First-principles data

| formula | symmetry | theory | shortest Mg–X distance (X in the first shell) [Å] | maximum first-shell Mg–neighbour separation r_max [Å] |
|---|---|---|---|---|
| Mg6IrRh2Cu3 | C2/m | r2SCAN meta-GGA | 2.670 | 3.158 |
| MgCd2ZnSe4 | Pm | r2SCAN meta-GGA | 2.566 | 2.624 |
| wolframite-type MgWO4 | P2/c | r2SCAN meta-GGA | 2.054 | 2.158 |
| Mg3VO4 | P2/c | HSE06 hybrid DFT | 2.070 | 2.124 |
| MgGa2Se2Te2 | C2 | r2SCAN meta-GGA | 2.606 | 2.808 |
| MgBe2SeS2 | Cc | HSE06 hybrid DFT | 2.405 | 2.529 |
| Mg4Pt3AuGa2 | C2 | r2SCAN meta-GGA | 2.749 | 3.262 |
| Mg6Ga3Si2Ge | C2 | r2SCAN meta-GGA | 2.696 | 2.949 |